Calculated properties

According to PBE+rVV10L, Sn2CaSrO6 [P4/mmm, no. 123] (remark: doubtful: it includes the strain energy of another functional's geometry) has a formation enthalpy of -2.24 eV atom⁻¹. According to PET-MAD-S 1.6 (machine-learned potential), Zn6MoV [P4/mmm, no. 123] has a formation enthalpy of -0.10 eV atom⁻¹. At the r2SCAN level, Si3GeSn2 [P3m1, no. 156] shows a formation enthalpy of 0.19 eV atom⁻¹. According to r2SCAN, ScLuSi2O7 [C2, no. 5] (remark: doubtful: it includes the strain energy of another functional's geometry) has a formation enthalpy of -3.54 eV atom⁻¹. At the PET-OMAD-S (machine-learned potential) level, MoN [P63mc, no. 186] (starting from the wurtzite structure) shows a formation enthalpy of -0.31 eV atom⁻¹. Experiment gives MoN (phase not stated) a formation enthalpy of -70 kJ/mol. According to r2SCAN, TaBiSr2O6 [P4/mmm, no. 123] (remark: doubtful: it includes the strain energy of another functional's geometry) has a formation enthalpy of -2.54 eV atom⁻¹. According to PBE, Li3Al [I4/mmm] has a formation enthalpy of -0.09 eV atom⁻¹. According to PBE, Pb5GeS4Se2 [C2/m] has a formation enthalpy of -0.47 eV atom⁻¹.